Simulation summary

When CdS (greenockite, P63mc) is measured, the formation enthalpy is -161.9 kJ/mol (298.15 K). At the PET-MAD-S 1.6 (machine-learned potential) level, CdS (space group P63mc) (started as P63mc) shows a formation enthalpy of -0.8 eV per atom.

At the DFT-PBE level, Ir$_{2}$B$_{3}$ (space group C2/m) (-1.5% uniaxial strain parallel to [001]) shows a density of electronic states g(E) within roughly 0.2 eV on either side of the Fermi level of 0.306 states/eV per atom.

According to MACE-MPA-0 (machine-learned potential), TaMo$_{5}$N$_{6}$ (space group P3m1) (remark: without LO-TO splitting) has a highest optical phonon frequency at Γ of 550 1/cm.

According to PET-MAD-S 1.6 (machine-learned potential), ordered Sn$_{0.5}$Ge$_{0.25}$Si$_{0.25}$ (space group Pmm2) (remark: without LO-TO splitting) has a highest optical phonon frequency at Γ of 338 1/cm.

At the rev-vdW-DF2 level, VSeTe (space group P-6m2) shows a density of 6.375 g/cm3, a mean NN distance of 2.600 Å, a lattice parameter a of 3.444 Å, a c lattice constant of 13.06 Å and an average of the 6 shortest interatomic distances from the V site of 2.600 Å.

At the DFT-r2SCAN level, TaC (space group F-43m) shows a density of electronic states g(E) within roughly 0.2 eV on either side of the Fermi level of 0.322 states/eV per atom and an average Fermi velocity of 7.565 10⁵ m/s.

According to DFT-PBEsol, Fe$_{2}$PtNi (space group Pmmm) has a net spin moment of 1.6 μB per atom.

According to DFT-PBE, HfSiC2 (space group P3m1) (-2% uniaxial strain along [0001]) has a reciprocal of the direction-averaged inverse hole effective mass of 1.976 m0.